RPBE//rev-vdW-DF2 gives SiCl4 surface species on a NiSi2(111) slab with silicon termination (remark: the same calculation in rev-vdW-DF2 missed its lab check) an adsorbate binding energy (negative = attractive) of 0.23 eV and an E_f [HCl(g)/SiH4(g)/H2(g) reference] of -2.52 eV.

rev-vdW-DF2 gives the reaction Ru(PhEt)* → Ru* + PhEt* on Ru(10-15) (PhEt: ethylbenzene) (remark: this method puts whole depositions too far uphill) a surface reaction energy ΔE, each adsorbate in its own cell of 0.24 eV.

DFT-r2SCAN predicts that the 11 non-hydroxyl O atoms (those within 4 Å of the defect) at interstitial H (charge -1; as a hydroxyl; nearest metals Zn at 2.6 Å, Ga at 2.7 Å, In at 2.7 Å, Zn at 2.8 Å and Ga at 2.8 Å) in amorphous InGaZnO4 (remark: not checked against measurements; a learned potential made the glass; metals trap two of the electrons, and in HSE06 such forms are almost never as stable as charge +1; without the cell's charged background, about 0.2 eV higher per unit of positive charge) has a mean O 1s ΔBE (initial state, same atoms, defective minus defect-free) of -0.10 eV.

BEEF-vdW on rev-vdW-DF2 geometries predicts that an ordered monolayer of the sulfonic acid C12H26O3S (R-SO3H → RSO3* + H*, R = dodecyl, H* on a surface anion) on pristine m-HfO2(-111) (4.58 molecules per square nanometre, with 2 in the computational cell) (remark: not checked against measurements) has an average reaction energy per adsorbate (uncoated surface and gas as reference, negative = favourable) of -2.39 eV.